Calculated properties

Formula; Symmetry; Case; Functional; Result
CdZnTeSe; R3m; (01-18) surface; r2SCAN+rVV10; surface energy 0.5 J/m2
potassium tetrafluoroargentate(II); P21/c; -; r²SCAN; calculated band gap 0.7 eV
orthorhombic ZnSiN2; Pna21; -; r²SCAN; calculated band gap 3.9 eV
Ti6C5; C2/m; -; r²SCAN; "shear modulus 173 GPa; Young's modulus 408 GPa"